Computed values

r2SCAN+rVV10 + SOC gives the Zr-on-N defect in suspended monolayer β-ZrNCl (remark: a shallow level, mostly set by the cell's size; depends on the cell's size; the same atoms are lower as another defect; such values missed their lab check) a (+1/0) thermodynamic transition level above the valence band edge of 1.88 eV, a (+1/0) thermodynamic transition level below the conduction band edge of 0.31 eV and a (+1/0) charge transition level relative to the vacuum level of -5.07 eV.
RPBE at r2SCAN's lattice predicts that a defect pair of a N dopant on an O site and a Mg dopant on a Si site in alpha-quartz SiO2 (space group P3_221) (charge +2, C1 symmetry, local vibrational mode: the only one, mainly a stretch of O-N) (remark: its lab check passed, but had no case like this; may lie within the host's longitudinal optical band) has a harmonic vibrational frequency of 1288 cm^-1.
r2SCAN+rVV10//rev-vdW-DF2 predicts that adsorbed (CH3)3CN on Mo(110) with preadsorbed O at 9.1 atoms/nm² (1.75 nm² surface supercell) (remark: the same calculation in rev-vdW-DF2 missed its lab check on clean surfaces) has a ΔEf (vs. CH4(g), NH3(g), H2(g)) of 1.26 eV.
rev-vdW-DF2//r2SCAN+rVV10 gives the reaction N-SiH2Cl* + N2H4 → N-SiH2(NHNH2)* + HCl (co-reactant's ligand exchange; following N-H* + SiH2Cl2 → N-SiH2Cl* + HCl; the grafted Si is bonded to one NH of the surface) on β-Si3N4(0001) bearing 6.0 NH2 groups and 6.0 NH groups per nm² (surface cell area 1.50 nm²) (remark: r2SCAN+rVV10 missed its lab check on barriers) an activation energy from the adsorbed state of 0.45 eV and an energy of the transition state above the separated reactants of 0.08 eV.
ωB97X-D3(BJ) gives gaseous AsF3⁺ (doublet, cation of: arsenic trifluoride) a zero-point vibrational energy (ZPVE) of 0.201 eV.
r²SCAN gives an H atom (neighbours Zn at 1.72 Å (which has 3 O), Zn at 1.75 Å (3 O), Zn at 2.00 Å (2 O); nearest O at 2.49 and 2.79 Å) at an O vacancy holding one H (charge -1; as H on metal; the missing O was bonded to 4 Zn; nearest metals Zn at 1.4 Å, Zn at 1.6 Å, Zn at 1.8 Å, Zn at 2.2 Å and Zn at 3.6 Å) in amorphous gallium-zinc oxide (1:5 Ga:Zn) (remark: such values missed their lab check, which had only other elements; a learned potential made the glass; metals trap two of the electrons, and in HSE06 such forms are almost never as stable as charge +1) a NQCC C_Q for ²H of -0.038 MHz and an EFG asymmetry parameter η of 0.14.
optB88-vdW//rev-vdW-DF2 predicts that the reaction H2O2* → OOH* + H* on Rh(111) (remark: the same calculation in rev-vdW-DF2 missed its lab check; only an estimate, as no saddle converged; further bonds break past the saddle) has an activation energy (Ea) relative to the adsorbed reactant state of 0.48 eV and an Ea,app (from the gas-phase reactant) of -0.18 eV.
LAK on r2SCAN geometries predicts that an O atom (bonded to 2 In and 1 Ga; 2.74 Å from the defect) at an O vacancy holding one H (charge +1; as H on metal; the missing O was bonded to 3 In and 1 Ga; nearest metals Ga at 2.0 Å, In at 2.3 Å, In at 2.4 Å, In at 2.5 Å and In at 2.9 Å) in amorphous In-Ga-Zn oxide (In:Ga:Zn = 3:1:1) (remark: such values missed their lab check; a learned potential made the glass) has a NQCC C_Q for ¹⁷O of 3.54 MHz.
r2SCAN+rVV10 predicts that initially clean monoclinic ZrO2(-111) with 3.0 HF per nm² adsorbed (surface unit cell of 1.33 nm²) (remark: a rebuilt layer, which a real surface needn't reach) has a mean atoms-in-molecules (AIM) charge by Bader partitioning for added F with Zr coordination number 1 of -0.78 e and a mean length of the F-Zr bonds formed by added F with Zr coordination number 1 of 2.047 Å.
ωB97M-V/SMD//B3LYP-D4 gives the aqueous cleavage of the Ge-H bond of Ge(SiH3)F2-H (a cluster model of SiGe) by F⁻ (3 further explicit waters, etchant at 1 mol/L, associative path) (remark: this method missed its lab check; ωB97M-V's barriers for Ge and SiGe are far above those from measured etch rates) a gas-phase electronic term ΔE‡_gas of the Gibbs energy of activation at 25 °C of 61.0 kJ mol⁻¹, a solvation part of ΔG_act (continuum model, T = 25 °C) of 13.9 kJ mol⁻¹, a zero-point energy contribution to the Gibbs free energy of activation at 25 °C of -0.3 kJ mol⁻¹, a thermal enthalpy term in the activation free energy at 25 °C of -6.4 kJ mol⁻¹ and an entropic barrier −TΔS‡ at 25 °C of 70.1 kJ mol⁻¹.
ωB97M(2)//PBE0-D3(BJ) predicts that the gas-phase reaction GeEt4 + H2S → GeEt3(SH) + C2H6 (remark: not checked against measurements) has a ΔH_rxn at 298 K of -74.0 kJ mol⁻¹.
rev-vdW-DF2 gives BH adlayer on the W(110) surface (1.14 nm² surface supercell) a WF at 14.1 per nm² of 5.25 eV, a mean Bader partial charge summed over each adsorbate, at 14.1 adsorbates per square nanometer of -0.36 e, a WF at 16.7 per nm² of 5.29 eV, a mean Bader partial charge summed over each adsorbate, at 16.7 adsorbates per square nanometer of -0.33 e, a WF at 19.3 per nm² of 5.00 eV and a mean Bader partial charge summed over each adsorbate, at 19.3 adsorbates per square nanometer of -0.31 e.